{"compound": "Hf₃N₄", "space_group": "R-3m, rhombohedral", "method": "AM05", "remark": "doubtful: it includes the strain energy of another functional's geometry", "total energy with respect to the I-43d structure [meV per atom]": 47.13}